Computed values

* A-type lanthanum sesquioxide, defect pair of Si substituting for La and an O vacancy defect, charge +1, on the O site with 4 La at 2.37 to 2.45 Å, atom: O with 1 Si at 1.74 Å and 3 La at 2.39 to 2.41 Å, 1.7 Å from the defect: PBEsol ΔSCF on r2SCAN geometries (remark: such values missed their lab check) O 1s core-level shift relative to the same site in the perfect crystal 0.95 eV, O 1s BE shift referenced to the mean over O sites in the pristine host 1.08 eV